Calculated properties

Task: estimate the harmonic transition-state theory on RPBE//rev-vdW-DF2 result for the decomposition of surface-bound MoO₂Cl₂ to surface-bound MoOCl₂ and O on Mo(110) with 7.1 coadsorbed CO per nm² (periodic surface cell of 1.12 square nanometres) (remark: may be too fast, as any rise to the separated fragments isn't counted).
Answer: log₁₀ of the reaction probability per gas-surface collision at 300 °C, without blocking by the layer 0.0

Task: estimate the harmonic transition-state theory on r2SCAN+rVV10//rev-vdW-DF2 result for the reaction Ru(cod)(CO)3* → Ru(cyclo[CCH2CH2CHCHCH2CH2CH])(CO)3* + H* on Ru(0001) precovered with 7.5 CO per nm² (1.59 nm² cell, cod: 1,5-cyclooctadiene) (remark: the same calculation in rev-vdW-DF2 missed its lab check on clean surfaces' barriers; may be too fast, as any rise to the separated fragments isn't counted).
Answer: log₁₀ of the reaction probability per gas-surface collision at 300 °C, without blocking by the layer 0.0